- Br-loss channel forming TiCl₃⁻ in DEA to gaseous TiCl₃Br: ωB97M-V//ωB97X-D3(BJ) (remark: not checked against measurements; unsure, as CCSD(T) disagrees) thermochemical onset at 0 K 0.67 eV
- gas-phase dissociative ionization e⁻ + MoCl2(PMe3) → MoCl2⁺ + PMe3 + 2 e⁻: ωB97M-V//ωB97X-D3(BJ) (remark: not checked against measurements) thermochemical onset at 0 K 10.47 eV